Simulation summary

With HSE, we obtain for the F_O defect in a-In-Zn-O (In/Zn = 1/1) (O site, d(O–In) = 2.10, 2.14, 2.17, 2.18 Å in the pristine structure) (remark: a learned potential made the glass; not checked against measurements; one site in one model) an energy change on filling the oxygen vacancy from ½F$_2$ (charge 0 before and +1 after, Fermi level at the conduction band edge, negative if favourable) of -4.35 eV and an energy change on filling the oxygen vacancy from ½F$_2$ (charge +2 before and +1 after, Fermi level at the conduction band edge, negative if favourable) of -3.71 eV. With DD-PBE0, we obtain for F on O's site in amorphous In-Ga-Zn oxide (In:Ga:Zn = 2:1:2) (at an O site originally bonded to Zn at 2.01 Å, In at 2.08 Å, In at 2.19 Å, In at 2.24 Å) (remark: a learned potential made the glass; not checked against measurements; one site in one model) an energy change on filling the oxygen vacancy from ½F$_2$ (charge 0 before and +1 after, Fermi level at the conduction band edge, negative if favourable) of -3.70 eV and an energy change on filling the oxygen vacancy from ½F$_2$ (charge +2 before and +1 after, Fermi level at the conduction band edge, negative if favourable) of -5.73 eV. With DD-PBE0, we obtain for Cl_O in amorphous In-Ga-Zn-O (In:Ga:Zn = 10:1:1) (threefold O site in the pristine host, with Ga at 1.84 Å and In at 2.04 and 2.14 Å) (remark: a learned potential made the glass; not checked against measurements; one site in one model; includes a lasting rearrangement of the glass) an energy change on filling the oxygen vacancy from ½Cl$_2$ (charge 0 before and +1 after, Fermi level at the conduction band edge, negative if favourable) of -1.34 eV and an energy change on filling the oxygen vacancy from ½Cl$_2$ (charge +2 before and +1 after, Fermi level at the conduction band edge, negative if favourable) of -1.84 eV. Calculations on Cl_O in amorphous In-Ga-Zn-O (In:Ga:Zn = 2:3:1) (average over sites) with HSE06 (relaxed in HSE06) (remark: a learned potential made the glass; not checked against measurements; the sites that gave a value needn't be typical) yield an energy change on filling the oxygen vacancy from ½Cl$_2$ (charge 0 before and +1 after, Fermi level at the conduction band edge, negative if favourable) of -1.23 eV and an energy change on filling the oxygen vacancy from ½Cl$_2$ (charge +2 before and +1 after, Fermi level at the conduction band edge, negative if favourable) of -1.83 eV. With HSE, we obtain for the O-site N dopant in a-InGaZnO$_4$ (O site, original bond lengths 1.91 Å (Zn) and 2.16, 2.16, 2.29 Å (In)) (remark: a learned potential made the glass; not checked against measurements, and a related check on crystals missed; one site in one model) an energy change on filling the oxygen vacancy from ½N$_2$ (charge 0 before and -1 after, Fermi level at the conduction band edge, negative if favourable) of 0.30 eV and an energy change on filling the oxygen vacancy from ½N$_2$ (charge +2 before and -1 after, Fermi level at the conduction band edge, negative if favourable) of -0.64 eV. With r²SCAN, we obtain for the N_O defect in a-In-Zn-O (In/Zn = 1/2) (average over sites) (remark: a learned potential made the glass; not checked against measurements, and a related check on crystals missed) an energy change on filling the oxygen vacancy from ½N$_2$ (charge 0 before and -1 after, Fermi level at the conduction band edge, negative if favourable) of 1.09 eV and an energy change on filling the oxygen vacancy from ½N$_2$ (charge +2 before and -1 after, Fermi level at the conduction band edge, negative if favourable) of 1.63 eV. Calculations on the F_O defect in a-In-Ga-O (In/Ga = 1/5) (in place of an O atom that had two Ga neighbors at 1.83 and 1.85 Å and one In neighbor at 2.13 Å) with DD-PBE0 (remark: a learned potential made the glass; not checked against measurements; one site in one model) yield an energy change on filling the oxygen vacancy from ½F$_2$ (charge 0 before and +1 after, Fermi level at the conduction band edge, negative if favourable) of -3.39 eV and an energy change on filling the oxygen vacancy from ½F$_2$ (charge +2 before and +1 after, Fermi level at the conduction band edge, negative if favourable) of -6.50 eV. With HSE06 (relaxed in HSE06), we obtain for Cl on O's site in amorphous In-Ga-Zn oxide (In:Ga:Zn = 1:2:1) (mean over sites) (remark: a learned potential made the glass; not checked against measurements; the sites that gave a value needn't be typical) an energy change on filling the oxygen vacancy from ½Cl$_2$ (charge 0 before and +1 after, Fermi level at the conduction band edge, negative if favourable) of -1.84 eV and an energy change on filling the oxygen vacancy from ½Cl$_2$ (charge +2 before and +1 after, Fermi level at the conduction band edge, negative if favourable) of -2.41 eV. Calculations on Cl_O in amorphous In-Ga-Zn-O (In:Ga:Zn = 5:1:3) (first shell of the O site before the defect is introduced: Ga at 1.79 Å, Zn at 1.88 Å, In at 2.10 Å) with HSE06 (relaxed in HSE06) (remark: a learned potential made the glass; not checked against measurements; one site in one model) yield an energy change on filling the oxygen vacancy from ½Cl$_2$ (charge 0 before and +1 after, Fermi level at the conduction band edge, negative if favourable) of -1.22 eV and an energy change on filling the oxygen vacancy from ½Cl$_2$ (charge +2 before and +1 after, Fermi level at the conduction band edge, negative if favourable) of -0.67 eV. Calculations on Cl on O's site in amorphous In-Ga-Zn oxide (In:Ga:Zn = 3:1:1) (at an O site originally bonded to In at 2.10 Å, In at 2.18 Å, In at 2.23 Å, In at 2.40 Å) with r²SCAN (remark: a learned potential made the glass; not checked against measurements; one site in one model) yield an energy change on filling the oxygen vacancy from ½Cl$_2$ (charge 0 before and +1 after, Fermi level at the conduction band edge, negative if favourable) of -3.12 eV and an energy change on filling the oxygen vacancy from ½Cl$_2$ (charge +2 before and +1 after, Fermi level at the conduction band edge, negative if favourable) of -2.25 eV. With HSE, we obtain for F_O in amorphous In-Ga-Zn-O (In:Ga:Zn = 3:1:2) (O site, d(O–In) = 2.10, 2.18, 2.21, 2.27 Å in the pristine structure) (remark: a learned potential made the glass; not checked against measurements; one site in one model) an energy change on filling the oxygen vacancy from ½F$_2$ (charge 0 before and +1 after, Fermi level at the conduction band edge, negative if favourable) of -4.89 eV and an energy change on filling the oxygen vacancy from ½F$_2$ (charge +2 before and +1 after, Fermi level at the conduction band edge, negative if favourable) of -4.51 eV. With DD-PBE0, we obtain for F on O's site in amorphous In-Ga-Zn oxide (In:Ga:Zn = 3:2:1) (at an O site originally bonded to Ga at 1.85 Å, Ga at 1.97 Å, In at 2.25 Å, In at 2.63 Å) (remark: a learned potential made the glass; not checked against measurements; one site in one model) an energy change on filling the oxygen vacancy from ½F$_2$ (charge 0 before and +1 after, Fermi level at the conduction band edge, negative if favourable) of -3.83 eV and an energy change on filling the oxygen vacancy from ½F$_2$ (charge +2 before and +1 after, Fermi level at the conduction band edge, negative if favourable) of -4.31 eV.